Calculated properties

## L12 Pt3Pb
linear response in PBEsol, with spin-orbit coupling results
electron-phonon coupling λ, with spin-orbit coupling: 0.20

## D022 Pd3Tl
linear response in PBEsol, with spin-orbit coupling results
electron-phonon coupling λ, with spin-orbit coupling: 0.13

## LiPdTl2 (Fm-3m)
linear response in PBEsol, with spin-orbit coupling results
electron-phonon coupling λ, with spin-orbit coupling: 0.62

## Th2PdC2 (I4/mmm, #139)
linear response in PBEsol, with spin-orbit coupling results
electron-phonon coupling λ, with spin-orbit coupling: 0.30